{"formula": "amorphous Ga-Zn-O with Ga:Zn = 5:1", "case": "O atom (bonded to 3 Ga; 2.63 Å from the defect) at an O vacancy holding one H (charge +1; as H on metal; the missing O was bonded to 3 Ga; nearest metals Ga at 1.7 Å, Ga at 1.8 Å, Ga at 2.6 Å, Ga at 3.3 Å and Ga at 3.4 Å)", "xc": "r²SCAN", "remark": "not checked against measurements; a learned potential made the glass; includes a lasting rearrangement of the glass; without the cell's charged background, about 0.2 eV higher per unit of positive charge; with the core hole its sign may differ", "initial-state O 1s core-level binding energy shift relative to the O average in the defect-free film [eV]": 0.26, "initial-state ΔBE(O 1s) vs. the same atom without the defect [eV]": 0.28}
{"formula": "amorphous Ga-Zn-O with Ga:Zn = 2:1", "case": "O atom (bonded to 2 Ga and 1 Zn; 2.93 Å from the defect) at interstitial H (charge +1; as a hydroxyl; nearest metals Ga at 2.3 Å, Zn at 2.6 Å, Zn at 2.6 Å, Ga at 3.1 Å and Zn at 3.1 Å)", "xc": "r²SCAN", "remark": "not checked against measurements; a learned potential made the glass; without the cell's charged background, about 0.2 eV higher per unit of positive charge; with the core hole its sign may differ", "initial-state O 1s core-level binding energy shift relative to the O average in the defect-free film [eV]": -0.43, "initial-state ΔBE(O 1s) vs. the same atom without the defect [eV]": -0.34}
{"formula": "amorphous Ga-Zn oxide (Ga:Zn = 1:5)", "case": "O atom (bonded to 4 Zn; 3.39 Å from the defect) at an O vacancy holding one H (charge +1; as H on metal; the missing O was bonded to 1 Ga and 2 Zn; nearest metals Ga at 1.7 Å, Zn at 1.9 Å, Zn at 2.1 Å, Ga at 3.2 Å and Zn at 3.2 Å)", "xc": "r²SCAN", "remark": "not checked against measurements; a learned potential made the glass; without the cell's charged background, about 0.2 eV higher per unit of positive charge; with the core hole its sign may differ", "initial-state O 1s core-level binding energy shift relative to the O average in the defect-free film [eV]": -0.38, "initial-state ΔBE(O 1s) vs. the same atom without the defect [eV]": 0.19}
{"formula": "amorphous In-Zn oxide (In:Zn = 2:1)", "case": "O atom (bonded to 3 In and 1 Zn; 3.20 Å from the defect) at an O vacancy holding two H (charge 0; as two H on metals; the missing O was bonded to 2 In and 2 Zn; nearest metals Zn at 2.1 Å, In at 2.3 Å, In at 2.5 Å, In at 3.0 Å and Zn at 3.3 Å)", "xc": "r²SCAN", "remark": "not checked against measurements; a learned potential made the glass; includes a lasting rearrangement of the glass; with the core hole its sign may differ", "initial-state O 1s core-level binding energy shift relative to the O average in the defect-free film [eV]": -0.06, "initial-state ΔBE(O 1s) vs. the same atom without the defect [eV]": -0.10}
{"formula": "amorphous In-Zn-O with In:Zn = 1:5", "case": "O atom (bonded to 4 Zn; 3.99 Å from the defect) at interstitial H (charge -1; as a hydroxyl; nearest metals Zn at 2.4 Å, Zn at 2.6 Å, Zn at 2.7 Å, Zn at 2.9 Å and Zn at 3.0 Å)", "xc": "r²SCAN", "remark": "not checked against measurements; a learned potential made the glass; it may ionize in a larger cell; metals trap two of the electrons, and in HSE06 such forms are almost never as stable as charge +1; without the cell's charged background, about 0.2 eV higher per unit of positive charge; with the core hole its sign may differ", "initial-state O 1s core-level binding energy shift relative to the O average in the defect-free film [eV]": -0.42, "initial-state ΔBE(O 1s) vs. the same atom without the defect [eV]": 0.14}
{"formula": "amorphous In-Ga-O with In:Ga = 2:1", "case": "O atom (of a hydroxyl; neighbours Ga at 2.09 Å (which has 6 O), In at 2.14 Å (4 O), In at 2.26 Å (6 O); H at 0.990 Å; 0.99 Å from the defect) at two interstitial H from a split H2 (charge 0; as one H on metal and a hydroxyl; the metals nearest to either H are In at 1.8 Å, Ga at 2.6 Å, In at 2.7 Å, In at 2.7 Å and In at 2.8 Å)", "xc": "r²SCAN", "remark": "not checked against measurements; a learned potential made the glass; with the core hole its sign may differ", "initial-state O 1s core-level binding energy shift relative to the O average in the defect-free film [eV]": 1.23, "initial-state ΔBE(O 1s) vs. the same atom without the defect [eV]": 1.35}
{"formula": "amorphous In-Ga-Zn oxide (In:Ga:Zn = 2:3:1)", "case": "O atom (bonded to 1 In and 2 Ga; to 3 Ga without the defect; 3.76 Å from the defect) at interstitial H (charge -1; as a hydroxyl; nearest metals Ga at 2.1 Å, Ga at 2.3 Å, In at 2.4 Å, Zn at 2.7 Å and Zn at 3.2 Å)", "xc": "r²SCAN", "remark": "not checked against measurements; a learned potential made the glass; the structure isn't a minimum in HSE06; metals trap two of the electrons, and in HSE06 such forms are almost never as stable as charge +1; without the cell's charged background, about 0.2 eV higher per unit of positive charge; with the core hole its sign may differ", "initial-state O 1s core-level binding energy shift relative to the O average in the defect-free film [eV]": 0.02, "initial-state ΔBE(O 1s) vs. the same atom without the defect [eV]": -0.53}
{"formula": "amorphous In-Ga-Zn oxide (In:Ga:Zn = 3:2:1)", "case": "O atom (bonded to 3 In and 1 Ga; 3.17 Å from the defect) at an O vacancy (charge +2; the missing O was bonded to 1 In, 1 Ga and 2 Zn; nearest metals In at 2.2 Å, Zn at 2.3 Å, Ga at 2.5 Å, Zn at 2.6 Å and In at 3.6 Å)", "xc": "r²SCAN", "remark": "not checked against measurements; a learned potential made the glass; includes a lasting rearrangement of the glass; without the cell's charged background, about 0.2 eV higher per unit of positive charge; with the core hole its sign may differ", "initial-state O 1s core-level binding energy shift relative to the O average in the defect-free film [eV]": 0.62, "initial-state ΔBE(O 1s) vs. the same atom without the defect [eV]": 0.11}
{"formula": "amorphous In-Zn-O with In:Zn = 5:1", "case": "O atom (bonded to 3 In and 1 Zn; 3.22 Å from the defect) at an O vacancy (charge +2; the missing O was bonded to 3 In; nearest metals In at 2.1 Å, In at 2.1 Å, In at 2.7 Å, Zn at 3.0 Å and In at 3.8 Å)", "xc": "r²SCAN", "remark": "not checked against measurements; a learned potential made the glass; without the cell's charged background, about 0.2 eV higher per unit of positive charge; with the core hole its sign may differ", "initial-state O 1s core-level binding energy shift relative to the O average in the defect-free film [eV]": -0.03, "initial-state ΔBE(O 1s) vs. the same atom without the defect [eV]": 0.09}
{"formula": "InGaZnO4 with an amorphous structure", "case": "O atom (bonded to 1 In, 1 Ga and 3 Zn; 2.65 Å from the defect) at an O vacancy holding one H (charge -1; as H on metal; the missing O was bonded to 1 Ga and 3 Zn; nearest metals Zn at 1.6 Å, Zn at 1.8 Å, Ga at 1.9 Å, Zn at 2.0 Å and In at 3.4 Å)", "xc": "r²SCAN", "remark": "not checked against measurements; a learned potential made the glass; metals trap two of the electrons, and in HSE06 such forms are almost never as stable as charge +1; without the cell's charged background, about 0.2 eV higher per unit of positive charge; with the core hole its sign may differ", "initial-state O 1s core-level binding energy shift relative to the O average in the defect-free film [eV]": 0.00, "initial-state ΔBE(O 1s) vs. the same atom without the defect [eV]": -0.22}
{"formula": "amorphous In-Ga-Zn oxide (In:Ga:Zn = 5:1:6)", "case": "O atom (bonded to 2 In and 1 Zn; 3.33 Å from the defect) at an O vacancy (charge +2; the missing O was bonded to 4 Zn; nearest metals Zn at 2.5 Å, Zn at 2.6 Å, Zn at 2.6 Å, Zn at 2.9 Å and Zn at 3.0 Å)", "xc": "r²SCAN", "remark": "not checked against measurements; a learned potential made the glass; without the cell's charged background, about 0.2 eV higher per unit of positive charge; with the core hole its sign may differ", "initial-state O 1s core-level binding energy shift relative to the O average in the defect-free film [eV]": 0.03, "initial-state ΔBE(O 1s) vs. the same atom without the defect [eV]": 0.06}
{"formula": "amorphous In-Ga-O with In:Ga = 3:1", "case": "O atom (bonded to 3 In; 3.82 Å from the defect) at interstitial H (charge -1; as H on metal; nearest metals In at 1.8 Å, In at 1.9 Å, In at 3.0 Å, In at 3.1 Å and In at 3.1 Å)", "xc": "r²SCAN", "remark": "not checked against measurements; a learned potential made the glass; usually not the lowest form at this charge; without the cell's charged background, about 0.2 eV higher per unit of positive charge; with the core hole its sign may differ", "initial-state O 1s core-level binding energy shift relative to the O average in the defect-free film [eV]": -0.76, "initial-state ΔBE(O 1s) vs. the same atom without the defect [eV]": -0.35}
{"formula": "a-InGaZnO (In:Ga:Zn = 1:4:1)", "case": "O atom (bonded to 1 In and 2 Ga; 2.96 Å from the defect) at interstitial H (charge +1; as a hydroxyl; nearest metals Ga at 2.2 Å, Zn at 2.4 Å, Ga at 2.7 Å, In at 2.8 Å and In at 2.9 Å)", "xc": "r²SCAN", "remark": "not checked against measurements; a learned potential made the glass; without the cell's charged background, about 0.2 eV higher per unit of positive charge; with the core hole its sign may differ", "initial-state O 1s core-level binding energy shift relative to the O average in the defect-free film [eV]": 0.22, "initial-state ΔBE(O 1s) vs. the same atom without the defect [eV]": 0.19}
{"formula": "amorphous Ga-Zn-O with Ga:Zn = 1:1", "case": "O atom (bonded to 1 Ga and 3 Zn; 3.62 Å from the defect) at interstitial H (charge -1; as a hydroxyl; nearest metals Ga at 2.5 Å, Zn at 2.6 Å, Zn at 2.8 Å, Zn at 2.8 Å and Ga at 3.1 Å)", "xc": "r²SCAN", "remark": "not checked against measurements; a learned potential made the glass; metals trap two of the electrons; includes a lasting rearrangement of the glass; without the cell's charged background, about 0.2 eV higher per unit of positive charge; with the core hole its sign may differ", "initial-state O 1s core-level binding energy shift relative to the O average in the defect-free film [eV]": 0.49, "initial-state ΔBE(O 1s) vs. the same atom without the defect [eV]": 0.11}
{"formula": "amorphous In-Ga-Zn oxide (In:Ga:Zn = 2:1:2)", "case": "O atom (bonded to 1 In and 3 Zn; 2.53 Å from the defect) at interstitial H (charge -1; as a hydroxyl; nearest metals Zn at 2.4 Å, In at 2.5 Å, Zn at 2.7 Å, In at 2.9 Å and In at 3.0 Å)", "xc": "r²SCAN", "remark": "not checked against measurements; a learned potential made the glass; it may ionize in a larger cell; metals trap two of the electrons, and in HSE06 such forms are almost never as stable as charge +1; without the cell's charged background, about 0.2 eV higher per unit of positive charge; with the core hole its sign may differ", "initial-state O 1s core-level binding energy shift relative to the O average in the defect-free film [eV]": 0.15, "initial-state ΔBE(O 1s) vs. the same atom without the defect [eV]": -0.03}
{"formula": "a-InGaZnO (In:Ga:Zn = 2:1:3)", "case": "O atom (bonded to 2 Ga and 1 Zn; 3.01 Å from the defect) at an O vacancy (charge +2; the missing O was bonded to 2 In and 2 Zn; nearest metals In at 2.3 Å, In at 2.6 Å, Zn at 2.7 Å, Zn at 3.0 Å and Zn at 3.1 Å)", "xc": "r²SCAN", "remark": "not checked against measurements; a learned potential made the glass; without the cell's charged background, about 0.2 eV higher per unit of positive charge; with the core hole its sign may differ", "initial-state O 1s core-level binding energy shift relative to the O average in the defect-free film [eV]": 0.29, "initial-state ΔBE(O 1s) vs. the same atom without the defect [eV]": 0.11}
{"formula": "amorphous In-Ga-O with In:Ga = 1:1", "case": "O atom (bonded to 2 In and 1 Ga; 2.78 Å from the defect) at an O vacancy (charge 0; the missing O was bonded to 1 In and 2 Ga; nearest metals In at 1.3 Å, Ga at 1.6 Å, In at 3.5 Å, Ga at 3.5 Å and Ga at 3.5 Å)", "xc": "r²SCAN", "remark": "not checked against measurements; a learned potential made the glass; includes a lasting rearrangement of the glass; with the core hole its sign may differ", "initial-state O 1s core-level binding energy shift relative to the O average in the defect-free film [eV]": 0.05, "initial-state ΔBE(O 1s) vs. the same atom without the defect [eV]": 0.23}
{"formula": "amorphous In-Zn-O with In:Zn = 1:3", "case": "O atom (bonded to 3 In and 1 Zn; 2.78 Å from the defect) at interstitial H (charge -1; as a hydroxyl; nearest metals In at 2.4 Å, In at 2.5 Å, Zn at 2.6 Å, Zn at 2.8 Å and In at 3.0 Å)", "xc": "r²SCAN", "remark": "not checked against measurements; a learned potential made the glass; it may ionize in a larger cell; metals trap two of the electrons, and in HSE06 such forms are almost never as stable as charge +1; without the cell's charged background, about 0.2 eV higher per unit of positive charge; with the core hole its sign may differ", "initial-state O 1s core-level binding energy shift relative to the O average in the defect-free film [eV]": 0.00, "initial-state ΔBE(O 1s) vs. the same atom without the defect [eV]": 0.07}
{"formula": "amorphous In-Ga-O with In:Ga = 1:2", "case": "O atom (neighbours Ga at 1.84 Å (which has 4 O), Ga at 1.88 Å (4 O), Ga at 2.00 Å (6 O)), quenched sample no. 8, free of defects", "xc": "r²SCAN", "remark": "not checked against measurements; a learned potential made the glass", "initial-state O 1s core-level binding energy shift relative to the O average in the defect-free film [eV]": 0.29}
{"formula": "amorphous In-Ga-Zn oxide (In:Ga:Zn = 1:3:2)", "case": "O atom (bonded to 2 Ga and 1 Zn; 2.82 Å from the defect) at interstitial H (charge -1; as H on metal; nearest metals Ga at 1.8 Å, Zn at 1.8 Å, Zn at 2.8 Å, In at 2.9 Å and Ga at 3.1 Å)", "xc": "r²SCAN", "remark": "not checked against measurements; a learned potential made the glass; usually not the lowest form at this charge; without the cell's charged background, about 0.2 eV higher per unit of positive charge; with the core hole its sign may differ", "initial-state O 1s core-level binding energy shift relative to the O average in the defect-free film [eV]": 0.40, "initial-state ΔBE(O 1s) vs. the same atom without the defect [eV]": -0.04}
{"formula": "a-InGaZnO (In:Ga:Zn = 10:1:1)", "case": "O atom (bonded to 1 In, 1 Ga and 1 Zn; 3.98 Å from the defect) at an O vacancy (charge +2; the missing O was bonded to 3 In and 1 Zn; nearest metals In at 2.0 Å, Zn at 2.2 Å, In at 2.2 Å, In at 2.9 Å and Zn at 3.1 Å)", "xc": "r²SCAN", "remark": "not checked against measurements; a learned potential made the glass; includes a lasting rearrangement of the glass; without the cell's charged background, about 0.2 eV higher per unit of positive charge; with the core hole its sign may differ", "initial-state O 1s core-level binding energy shift relative to the O average in the defect-free film [eV]": 0.17, "initial-state ΔBE(O 1s) vs. the same atom without the defect [eV]": 0.28}
{"formula": "amorphous In-Ga oxide (In:Ga = 1:5)", "case": "O atom (bonded to 1 In and 2 Ga; 2.98 Å from the defect) at interstitial H (charge -1; as a hydroxyl; nearest metals Ga at 2.2 Å, Ga at 2.3 Å, In at 2.7 Å, Ga at 3.3 Å and Ga at 3.6 Å)", "xc": "r²SCAN", "remark": "not checked against measurements; a learned potential made the glass; the structure isn't a minimum in HSE06; it may ionize in a larger cell; metals trap two of the electrons, and in HSE06 such forms are almost never as stable as charge +1; without the cell's charged background, about 0.2 eV higher per unit of positive charge; with the core hole its sign may differ", "initial-state O 1s core-level binding energy shift relative to the O average in the defect-free film [eV]": -0.19, "initial-state ΔBE(O 1s) vs. the same atom without the defect [eV]": 0.03}
{"formula": "a-InGaZnO (In:Ga:Zn = 1:1:2)", "case": "O atom (bonded to 1 In, 1 Ga and 1 Zn; to 1 In, 1 Ga and 2 Zn without the defect; 2.44 Å from the defect) at an O vacancy holding one H (charge +1; as H on metal; the missing O was bonded to 1 In and 2 Zn; nearest metals Zn at 1.9 Å, Zn at 1.9 Å, In at 2.8 Å, Ga at 3.2 Å and Ga at 3.4 Å)", "xc": "r²SCAN", "remark": "not checked against measurements; a learned potential made the glass; without the cell's charged background, about 0.2 eV higher per unit of positive charge; with the core hole its sign may differ", "initial-state O 1s core-level binding energy shift relative to the O average in the defect-free film [eV]": -0.21, "initial-state ΔBE(O 1s) vs. the same atom without the defect [eV]": 0.27}
{"formula": "a-InGaZnO (In:Ga:Zn = 5:1:3)", "case": "O atom (neighbours Zn at 2.02 Å (which has 4 O), In at 2.04 Å (4 O), Zn at 2.13 Å (4 O), In at 2.23 Å (6 O); 2.51 Å from the defect) at an O vacancy (charge +2; the missing O was bonded to 2 In and 2 Zn; nearest metals In at 2.1 Å, Zn at 2.2 Å, In at 2.6 Å, Zn at 2.8 Å and In at 3.4 Å)", "xc": "r²SCAN", "remark": "not checked against measurements; a learned potential made the glass; without the cell's charged background, about 0.2 eV higher per unit of positive charge; with the core hole its sign may differ", "initial-state O 1s core-level binding energy shift relative to the O average in the defect-free film [eV]": 0.81, "initial-state ΔBE(O 1s) vs. the same atom without the defect [eV]": 0.73}